Calculated properties

Q: What does r2SCAN and HSE06 give for Co(IO$_3$)$_2$ in P2$_1$ (remark: signs depend on the cell's orientation)?
A: The piezo constant e14 is -0.14 C m⁻², the piezo constant e16 is -0.71 C m⁻², the piezo constant e21 is -0.80 C m⁻², the piezo constant e22 is -1.09 C m⁻², the piezo constant e23 is -0.89 C m⁻² and the piezo constant e25 is -0.05 C m⁻².

Task: estimate the HSE06+SOC result for hole carriers in Si$_2$SeS$_3$ in Cm.
Answer: thermoelectric power at 900 K and a carrier density of 1e+18 cm⁻³ 748 μV/K, thermoelectric power at 900 K and a carrier density of 1e+19 cm⁻³ 550 μV/K, thermoelectric power at 900 K and a carrier density of 1e+20 cm⁻³ 352 μV/K and thermoelectric power at 900 K and a carrier density of 1e+21 cm⁻³ 155 μV/K

Task: estimate the r2SCAN result for cotunnite HfO$_2$.
Answer: Hf-projected ⟨ω$_{ph}$⟩ 163 cm^-1 and O-projected ⟨ω$_{ph}$⟩ 483 cm^-1

Task: estimate the HSE06+SOC result for electron transport in orthorhombic LaScO$_3$.
Answer: highest power factor normalised by the relaxation time at 300 K 6.5 ×10¹⁰ W/(m K² s), highest power factor normalised by the relaxation time at 600 K 23 ×10¹⁰ W/(m K² s) and highest power factor normalised by the relaxation time at 900 K 37 ×10¹⁰ W/(m K² s)

Task: estimate the r2SCAN+SOC result for Rh(SO$_4$)F in P$\bar{1}$ (remark: The undoped crystal's own electrons and holes change the coefficient by 10 μV/K or more up to 10¹⁸ per cm³ at 900 K, and the second set's often at heavier doping and lower temperature too. Those values hang on the gap, and on giving electrons and holes the same relaxation time. r2SCAN usually makes a gap too narrow. HSE06 gives these bands a gap of 3.23 eV).
Answer: intrinsic conductivity normalised by the relaxation time τ at 900 K 0.0010 ×10¹⁸ per Ω m s

Task: estimate the HSE06 result for Sm$_2$ThS$_5$ in Pnma.
Answer: high-frequency dielectric constant 7.00, refr. index 2.65, Δn 0.029, electronic zero-frequency reflectivity R(0) 0.204 and electronic polarizability α$_e$ 29.4 Å³ per formula unit

Task: estimate the r2SCAN+SOC result for hole carriers in CaZnF$_4$ in I4$_1$/a (remark: The holes are so heavy that they may hop rather than move in bands, which the calculation assumes).
Answer: thermoelectric power at 600 K and a carrier density of 1e+18 cm⁻³ 884 μV/K, thermoelectric power at 600 K and a carrier density of 1e+19 cm⁻³ 685 μV/K, thermoelectric power at 600 K and a carrier density of 1e+20 cm⁻³ 487 μV/K and thermoelectric power at 600 K and a carrier density of 1e+21 cm⁻³ 286 μV/K

Q: What does r2SCAN+rVV10 give for Rb$_2$Al$_2$Sb$_3$ in C2/m (T/K = 300) (remark: metallic, and in good metals electrons carry most of the heat; the lattice part leaves out scattering by electrons, so may be too high)?
A: The lattice thermal conductivity κ$_L$ of an individual 100 nm crystallite along the a axis is 0.52 W m-1 K-1, the intragrain lattice thermal conductivity along b for a grain size of 100 nm is 0.65 W m-1 K-1 and the intragranular κ$_{lat}$ along the c axis (grain size 100 nm) is 0.64 W m-1 K-1.